Computed values

With DFT (r2SCAN), we obtain for CoPd$_4$Al$_5$ intermetallic (P4/mmm) a density of states N(E) averaged over approximately E$_F$ ± 0.2 eV of 0.294 states/eV per atom, a spin polarization near E$_F$ of 1.86 % and a highest spin magnetic moment among all atomic sites of 0.977 Bohr magnetons.

With hybrid DFT (HSE06), we obtain for BaLa$_2$Co intermetallic (R-3m) a density of states N(E) averaged over approximately E$_F$ ± 0.2 eV of 0.770 states/eV per atom, an average band velocity magnitude at E$_F$ of 3.627 10⁵ m/s, a G$_{Hill}$ of 7.11 GPa, an isotropic Young's modulus in the Voigt–Reuss–Hill (VRH) scheme of 19.15 GPa, an elastic modulus C$_{11}$ of 43.48 GPa and an elastic modulus C$_{12}$ of 18.54 GPa.